Computed values

According to LDA, the (1 1 0) face of W2Mo in Cmme (film thickness 3.8 Å) has a γ_surf of 3.63 J m⁻².

At the rigid-ion Morse (force field) level, the (11-20) face of ordered Mg0.25Zn0.75O in R3m (film thickness 4.8 Å) shows a γ_surf of 1.29 J m⁻².

According to MACE-MPA-0 (machine-learned potential), the (11-20) face of Ga2AlAs2Sb in P3m1 (film thickness 8.2 Å) has a γ_surf of 0.49 J m⁻².

At the GGA-PBEsol level, the (11-20) face of Mn2BiAs in P-6m2 (film thickness 7.6 Å) shows a γ_surf of 0.98 J m⁻².